formula, symmetry, case, theory, remark, result
tetragonal TaAl3, I4/mmm, "D0₂₂, equal biaxial tensile strain within the (001) plane, zero stress along the plane normal", r2SCAN, -, strain energy E_s at biaxial strain ε = 12% 342.7 meV/atom; strain energy E_s at biaxial strain ε = 14% 437.2 meV/atom; strain energy E_s at biaxial strain ε = 15% 484.3 meV/atom; strain energy E_s at biaxial strain ε = 16% 529.8 meV/atom
tetragonal BaTiO3, P4mm, "tetragonal perovskite, uniaxial tension along [111], other stresses relaxed", r2SCAN, "in r2SCAN the structure is unstable, or nearly so, even before it's strained; the structure may change to another form before the highest stress", strain energy at 8.4% tensile strain 43.5 meV/atom; strain energy at 8.8% tensile strain 46.6 meV/atom; strain energy at 10% tensile strain 58.9 meV/atom; strain energy at 11.2% tensile strain 71.7 meV/atom; strain energy at 11.9% tensile strain 78.1 meV/atom; strain energy at 12.5% tensile strain 84.7 meV/atom
cubic GaN, F-43m, [100] tensile deformation with full transverse and shear relaxation, r2SCAN, -, strain energy at 15% tensile strain 163.0 meV/atom; strain energy at 17.5% tensile strain 224.5 meV/atom; strain energy at 20% tensile strain 295.9 meV/atom; strain energy at 22.5% tensile strain 376.3 meV/atom; strain energy at 25% tensile strain 465.4 meV/atom; strain energy at 27.5% tensile strain 562.1 meV/atom
CoFe, Pm-3m, "in tension along [111], other stresses relaxed", PBEsol, -, strain energy at 15% tensile strain 171.7 meV/atom; strain energy at 17.5% tensile strain 216.9 meV/atom
trigonal Si3N4, P31c, "α-Si3N4 structure type, [10-10] uniaxial tensile loading, transverse and shear stresses relaxed", r2SCAN, -, strain energy at 15% tensile strain 254.9 meV/atom; strain energy at 17.5% tensile strain 336.9 meV/atom; strain energy at 18.8% tensile strain 379.2 meV/atom
GaAs, F-43m, "ordered alloy with Sb on 1 of 8 As sites, neutral Ga8As7Sb cell of symmetry F-43m, in tension along [111], other stresses relaxed", r2SCAN, -, strain energy at 1% tensile strain 1.0 meV/atom; strain energy at 2.5% tensile strain 6.0 meV/atom; strain energy at 5% tensile strain 23.0 meV/atom; strain energy at 7.5% tensile strain 49.7 meV/atom; strain energy at 10% tensile strain 84.2 meV/atom; strain energy at 12.5% tensile strain 124.4 meV/atom
cubic Fe, Im-3m, fully relaxed (112)[11-1] shear deformation, PBEsol, -, E_strain at shear strain γ = 21% 119.8 meV/atom